With HSE06 on r2SCAN geometries, we obtain for a Ga atom (neighbours O at 1.83, 1.85 and 1.87 Å; H at 1.60 Å; nearest metal Zn at 2.89 Å; 1.6 Å from the defect) at an O vacancy holding one H (charge +1; as H on metal; the missing O was bonded to 1 In and 2 Ga; nearest metals Ga at 1.7 Å, In at 2.2 Å, Ga at 2.5 Å, Zn at 3.0 Å and Ga at 3.5 Å) in amorphous InGaZnO4 of low density (5.53 g/cm³) (remark: such values missed their lab check; a learned potential made the glass) a C_Q (e²qQ/h) of ⁷¹Ga of 13.8 MHz and a quadrupole asymmetry parameter η of 0.76.